compound & space group & case & method & calculated minimum direct energy gap [eV] & experiment \\
\hline
Sr2ScNbO6 & I4/m & - & revTPSS & 3.028 & - \\
gamma-copper(I) iodide & - & (111) plane strained biaxially by -2.25% & DFT-LDA & 1.096 & unstrained CuI (γ, cubic, F-43m): band gap = 3.12 eV (direct, at low temperature) \\